Simulation summary

## monoclinic Mo<sub>4</sub>S<sub>5</sub>Se<sub>3</sub> (Pm, No. 6), Pm-type order, 25% pairs of dissimilar atoms
LDA results
remark: doubtful: it includes the strain energy of another functional's geometry
relative energy vs. the Pm ordering with 50% heteroatomic pairs: 4.521 meV atom⁻¹

## monoclinic Sn<sub>4</sub>S<sub>5</sub>Se<sub>3</sub> (Pm, No. 6), Pm-type order, 33% pairs of dissimilar atoms
revTPSS results
remark: doubtful: it includes the strain energy of another functional's geometry
relative energy vs. the Pm ordering with 50% heteroatomic pairs: 2.742 meV atom⁻¹